Computed values

NHMe2/W(110) (bare surface), not dissociated, surface concentration 0.88E14 cm-2 by r2SCAN+rVV10 → shortest N(adsorbate)-W(surface) bond length 2.31 angstrom, maximum change in C–N bond length upon adsorption 0.026 angstrom